Au2In3 [P63/mmc] | r2SCAN meta-GGA | NN Au–In separation 2.77 Å
ZrTa2Ir2Ga2 [R-3m] | r2SCAN meta-GGA (remark: metallic, and in good metals electrons carry most of the heat) | Pugh's ratio B/G 2.08 | longitudinal sound velocity vL 4.59 km s⁻¹ | transverse speed of sound 2.48 km s⁻¹ | mean sound speed 2.77 km s⁻¹ | θD 314 K | minimum lattice thermal conductivity 0.77 W/(m·K)
Rb2BeTe2 [Ibam] | r2SCAN+rVV10 shifted to the HSE06 gap | lowest photon energy with direct absorption coefficient α_dir ≥ 1 μm⁻¹ 3.52 eV | computed absorption onset relative to the band gap 0.25 eV | lowest photon energy with direct absorption coefficient α_dir ≥ 10 μm⁻¹ 3.85 eV | 589 nm absorption coefficient due to k-conserving transitions 0.00 per μm | η_max of an ideal 0.5 μm thick solar cell (direct transitions only) 1.2 %
Ti2Ni2Zn [Immm] | r2SCAN meta-GGA | average Bader volume of Ti 10.8 Å^3 | average Bader volume of Ni 16.2 Å^3 | average Bader volume of Zn 14.4 Å^3
La2Ni4AuGe3 [P-4m2] | r2SCAN meta-GGA | number of electrons in occupied 5d states per Au atom 9.6 | gold 5d band centre (filled states only, Fermi level at zero) -5.11 eV | number of electrons in occupied 4s states per Ge atom 1.4 | germanium 4s band centre (filled states only, Fermi level at zero) -8.92 eV | number of electrons in occupied 4p states per Ge atom 3.1 | germanium 4p band centre (filled states only, Fermi level at zero) -3.12 eV
Na3Tl3IrO8 [R-3m] | r2SCAN meta-GGA | number of electrons in occupied 6s states per Tl atom 0.9 | thallium 6s band centre (filled states only, Fermi level at zero) -5.83 eV | number of electrons in occupied 6p states per Tl atom 0.7 | thallium 6p band centre (filled states only, Fermi level at zero) -4.12 eV | number of electrons in occupied 5d states per Ir atom 6.5 | iridium 5d band centre (filled states only, Fermi level at zero) -3.68 eV
Cs6H5I [C2/m] | r2SCAN+rVV10 | zz component of the I electric-field-gradient tensor in its principal axis system 0.76 ×10²¹ V/m² | electric field gradient asymmetry η at the iodine nucleus 0.99 | I NQCC (absolute value) 12.7 MHz | position of the highest-frequency peak in the iodine NQR spectrum 3.35 MHz
Sc3Mg3Pd2Au [P-62m] | r2SCAN meta-GGA | zz component of the Sc electric-field-gradient tensor in its principal axis system 1.18 ×10²¹ V/m² | electric field gradient asymmetry η at the scandium nucleus 0.38 | Sc NQCC (absolute value) 6.28 MHz | position of the highest-frequency peak in the scandium NQR spectrum 1.33 MHz | zz component of the Mg electric-field-gradient tensor in its principal axis system -0.37 ×10²¹ V/m² | electric field gradient asymmetry η at the magnesium nucleus 0.82